At the DFT (PBE) level, an AgBaGe(10-11) slab (P6_3/mmc) shows a surface energy γ of 0.6 J/m^2.
According to r2SCAN meta-GGA, BaNbS3 (P6_3/mmc) has a formation enthalpy of -1.7 eV per atom.
At the r2SCAN meta-GGA level, C2GaTi3 (P6_3/mmc) shows a total magnetic moment per atom of 0.0 μB per atom.
According to r2SCAN meta-GGA, Fe2PSiTh (P4/mmm) has a formation enthalpy of -0.7 eV per atom.
According to DFT (PBE), a LaSn(001) slab (Cmcm) has a work function of 3.1 eV.
According to r2SCAN+rVV10, PtSe (R-3m) has a calculated bandgap energy of 0.0 eV.
At the the study of a defect (r2SCAN, against HSE06's band edges) level, a nitrogen atom occupying an oxygen lattice site in hexagonal GaInO3 shows a classical carrier capture barrier ΔE_b of 0.80 eV, an acceptor-related emission peak energy of 1.80 eV and a defect formation energy at mid-gap under the most favorable growth conditions of 2.08 eV.
According to VASP (PBEsol with hybrid band edges), as-grown Ge:Al (Al concentration 10^18.9 cm⁻³, growth at 400 °C) has a log10 of the hole concentration in cm⁻³ of 18.90, an acceptor ionization energy of 0.00694 eV and a dopant supersaturation of -0.245 eV.
According to r2SCAN+D4, GeS (Cmc21) has a ρ_calc of 4.02 g/cm^3. In experiments on GeS (amorphous), the density is 3.31 g/cm³.
At the r2SCAN+rVV10 level, the (211) surface of LaPt (Pm-3m) shows a work function of 2.8 eV.
According to r2SCAN meta-GGA, a MAX-phase AlNTi2(10-12) slab has a surface energy γ of 2.2 J/m^2.
According to r2SCAN meta-GGA, SrCuSF (P4/nmm) has a ρ_calc of 5.01 g/cm^3, a formation energy with respect to competing phases of -17 meV/atom and a cohesion energy of 4.69 eV per atom.